Calculated properties

r²SCAN+D3(BJ) run on Ta₄AuC₂S [No. 187] finished: DOS within ~0.2 eV of E_F = 0.308 states/eV per atom
HSE run on PdInBi [No. 186] finished: DOS within ~0.2 eV of E_F = 0.417 states/eV per atom, G_H = 14.60 GPa, Hill Young's modulus E_H = 40.83 GPa, elastic stiffness constant C11 = 88.45 GPa, elastic stiffness constant C12 = 66.30 GPa, elastic stiffness constant C13 = 49.69 GPa
SOGGA run on LaZnAsN [R3m] finished: DOS within ~0.2 eV of E_F = 0.842 states/eV per atom, Fermi velocity averaged over the Fermi surface = 2.646 10⁵ m/s
MS0 run on Mg₂Sc₆CO [No. 225] finished: DOS within ~0.2 eV of E_F = 0.803 states/eV per atom
HSE run on MoGeSi [C2/m] finished: DOS within ~0.2 eV of E_F = 0.057 states/eV per atom
rVV10 run on NbTaS3Te [P3m1] finished: DOS within ~0.2 eV of E_F = 0.976 states/eV per atom, G_H = 18.29 GPa, Hill Young's modulus E_H = 48.83 GPa, elastic stiffness constant C11 = 145.4 GPa, elastic stiffness constant C12 = 49.73 GPa, elastic stiffness constant C13 = 13.23 GPa
r²SCAN run on D03 Fe₃Ga finished: DOS within ~0.2 eV of E_F = 0.943 states/eV per atom, Fermi velocity averaged over the Fermi surface = 2.912 10⁵ m/s, spin polarization near the Fermi level = -65.29 %, maximum local spin moment = 2.724 Bohr magnetons [experiment: ordered moment = 1.5 μB (for Fe, 298 K, site A)]
LDA run on MgSc₂Zr [No. 123] finished: DOS within ~0.2 eV of E_F = 1.165 states/eV per atom, Fermi velocity averaged over the Fermi surface = 2.176 10⁵ m/s
HSE run on MoGe [No. 221] finished: DOS within ~0.2 eV of E_F = 0.928 states/eV per atom
LDA run on HfRePtSe₆ [No. 156], same cell size and shape as HfZrPtSe₆ finished: DOS within ~0.2 eV of E_F = 0.472 states/eV per atom, spin polarization near the Fermi level = 23.68 %, maximum local spin moment = 0.586 Bohr magnetons
optB88-vdW run on LaNiO₄ [No. 2] finished: DOS within ~0.2 eV of E_F = 0.517 states/eV per atom, spin polarization near the Fermi level = -82.88 %, maximum local spin moment = 0.511 Bohr magnetons
optB88-vdW run on Ti₄C [No. 141] finished: DOS within ~0.2 eV of E_F = 1.165 states/eV per atom
r²SCAN run on Co3In2Ge [Cmmm] finished: DOS within ~0.2 eV of E_F = 0.664 states/eV per atom
LDA+U run on HfTaF₆ [No. 225] (remark: doubtful: a missing or small moment may come from starting with too little spin, or none) finished: DOS within ~0.2 eV of E_F = 1.028 states/eV per atom
r²SCAN run on SrScZn₂Ga₂ [No. 164], same cell size and shape as SrYZn₂Ga₂ finished: DOS within ~0.2 eV of E_F = 0.386 states/eV per atom
optPBE-vdW run on Zr₃ZnAl₂ [No. 123] finished: DOS within ~0.2 eV of E_F = 0.873 states/eV per atom